Calculated properties

[r2SCAN+rVV10] TlAgSbBr₆ (P3̄1c): shortest Sb–Br bond length = 2.78 Å, shortest Ag–Br bond length = 2.81 Å, shortest Tl–Br bond length = 3.04 Å